We ran r2SCAN meta-GGA on Ag5In2La [P1, #1] and found that its energy of formation is -0.25 eV per atom. When S3SnTl2 [Pnma, #62] is calculated with r²SCAN+rVV10, the energy of formation is -0.52 eV per atom. When Mg3O5Ru [Cmcm, #63] is calculated with r2SCAN meta-GGA, the energy of formation is -2.27 eV per atom. When Ag5NOPSb [P-1, #2] is calculated with r²SCAN+rVV10, the energy of formation is -0.37 eV per atom. When In3O6Sc [P2/c, #13] is calculated with r2SCAN meta-GGA, the energy of formation is -2.34 eV per atom. When BiNbO3 [P2_1, #4] is calculated with r²SCAN+rVV10, the energy of formation is -2.27 eV per atom. When Fe6CoIrPt [P-3m1] is calculated with r2SCAN meta-GGA, the energy of formation is -0.18 eV per atom. When Cr5Po2Te6 [P-3m1, #164] is calculated with r2SCAN meta-GGA, the energy of formation is -0.38 eV per atom. When CoAlB3O7(OH) [Fmm2] is calculated with r2SCAN meta-GGA, the energy of formation is -2.26 eV per atom. We ran r2SCAN meta-GGA on Ag3B3Hf2 [Cmcm, #63] and found that its energy of formation is -0.56 eV per atom. We ran r2SCAN meta-GGA on Cr2Nb13O15 [C2/m, #12] and found that its energy of formation is -2.15 eV per atom. When AgF6Li2 [P4_2/mnm, #136] is calculated with r2SCAN meta-GGA, the energy of formation is -1.98 eV per atom. When Fe4S3 [Pmma, #51] is calculated with r²SCAN+rVV10, the energy of formation is -0.42 eV per atom. When CaO5Ru [P6_3/mmc, #194] is calculated with r2SCAN meta-GGA, the energy of formation is -1.33 eV per atom. When LuRu2Si2 [I4/mmm, #139] is calculated with r2SCAN meta-GGA, the energy of formation is -0.93 eV per atom. We ran r²SCAN+U on BeFeCrO4 [Pnma] and found that its energy of formation is -2.33 eV per atom. We ran r2SCAN meta-GGA on VWSn2 [P2/c] and found that its energy of formation is -0.01 eV per atom. We ran r2SCAN meta-GGA on Al3B [R-3m, #166] and found that its energy of formation is 0.24 eV per atom. When YScB2O6 [P-1] is calculated with r2SCAN meta-GGA, the energy of formation is -3.30 eV per atom. We ran r2SCAN meta-GGA on B2Rh3Y [P6/mmm, #191] and found that its energy of formation is -0.77 eV per atom. When Fe4O9PbTe [Pmc2_1, #26] is calculated with r²SCAN+U, the energy of formation is -1.53 eV per atom. When GeMg3O5 [R-3m, #166] (no spin) is calculated with r²SCAN+U, the energy of formation is -2.74 eV per atom. We ran r²SCAN+rVV10 on Nb3P4 [P63/mmc] and found that its energy of formation is -0.89 eV per atom. We ran r²SCAN+U on Ba4LiMnO12TeW [Cm, #8] and found that its energy of formation is -2.59 eV per atom.